isolated slab with 5 metal-atom layers built from bulk ferroelectric Pca21 HfO$_2$ in the (111) orientation, polar axis: c, positive face: 1 × (O → N) per cell, negative face: 1 × (O → F) per cell, cell area: 45 Å² by one-shot HSE06 on r²SCAN+rVV10 orbitals and geometries (remark: not checked against measurements) -> energy change from the bare film (per pair of charges put on the faces, taking up HF and NH3 and giving off H2O, negative if favorable) -0.103 eV, ionisation potential shift relative to the clean slab (measured from the bulk valence band maximum, averaged over the two faces) -0.28 eV